DFT results

Task: estimate the GGA-PBEsol result for AgHfZr (space group No. 107).
Answer: electronic DOS in a window of about ±0.2 eV centered on the Fermi energy 0.516 states/eV per atom, mean carrier speed at the Fermi energy 4.414 10⁵ m/s, Hill-averaged shear modulus GH 49.58 GPa, VRH-averaged elastic modulus E 130.6 GPa, elastic modulus C11 184.8 GPa and elastic modulus C12 65.43 GPa

Task: estimate the r²SCAN result for Ti4CoCu8Al3 (space group P4/mmm) (at 12 GPa).
Answer: a 2.817 angstrom, c-axis length 25.08 angstrom, ρ_calc 7.007 g/cm³, average nearest-neighbor distance 2.491 angstrom, shortest center-to-vertex distance in the Co coordination polyhedron 2.393 angstrom and maximum first-shell bond length around cobalt 2.393 angstrom

Task: estimate the PBEsol+DMFT result for C₂Hf₃S₂Ti (space group No. 187).
Answer: largest long-lived d-shell local moment in the paramagnetic state 0.080 μ_B, largest instantaneous d-shell moment m_inst 1.548 μ_B and quasiparticle mass enhancement 1/Z 1.065

Q: What does SevenNet-0 (machine-learned potential) give for CoFeTi₁₀ (space group No. 139)?
A: The atomic volume is 15.9 A^3/atom.

Task: estimate the HLE17 result for AlGaSe₂ (space group No. 8) (at the lattice parameters of AlGaTe₂).
Answer: hole effective mass (harmonic mean over directions) 1.085 m0

Q: What does r²SCAN give for Al₂Ga₃InN₆ (space group No. 21) (biaxially strained by -1% in the (001) plane)?
A: The theoretical VBM–CBM gap is 2.27 eV.

Q: What does HSE06+D3 give for ZnAl2Se4 (space group R-3m) (+3% biaxial strain in the (0001) plane)?
A: The theoretical min. direct gap is 1.937 eV, the hole effective mass (harmonic mean over directions) is 0.736 m0, the E_strain is 16.09 meV per atom and the half-trace of the in-plane stress tensor (compression negative) is 3.547 GPa.
In experiments on unstrained ZnAl2Se4 (I-4), the band gap is 3.68 eV (single crystal, 10 K, direct, from A exciton series limit, E||c, excitonic reflection spectra).

Task: estimate the SevenNet-0 (machine-learned potential) result for OSn₂Ti₅Zr (space group No. 8).
Answer: atomic volume 16.9 A^3/atom